compound  case  method  remark  result
carbon incorporated interstitially at the coincidence phase boundary between (110)-oriented tetragonal MoSi2 and Si-terminated, (111)-oriented cubic (3C) SiC  one solute per 0.71 nm² of interface, lattice-matched at 4:9 surface cells with a 0.1° twist, mismatch strain of -2% and -2.3% taken up by SiC  DFT (r2SCAN)  not checked against measurements; an idealized interface, with no sites tried inside the SiC  free-surface segregation energy from an interstitial site in bulk MoSi2 (negative if bound) (solute on the MoSi2 fracture surface) -4.24 eV
polar orthorhombic (Pca21) HfO2 with Ca on 6.25% of the cation sites and compensating vacancies on 3.12% of the O sites  (001) film at +2% biaxial strain, one quasi-random Hf30Ca2O62 cell, single domain, axis 1 the long one and 3 along the polarization as counted from fluorite  DFT (PBEsol)  not checked against measurements  piezoelectric constant e33 -1.75 C/m²; piezoelectric constant e31 -2.53 C/m²; piezoelectric constant e32 -1.77 C/m²; piezoelectric constant e15 -0.56 C/m²; piezoelectric constant e24 0.35 C/m²